Simulation summary

crystal  symmetry  system  functional  interatomic distance d_H–W from the defect H, averaged over 2 adjacent W atoms [Å]
2H-WSe2  P6_3/mmc  nearest-neighbor Re_W–H_i pair, 2H, measured lattice constants, charge state 0, point group C2v  DFT (PBEsol)  1.834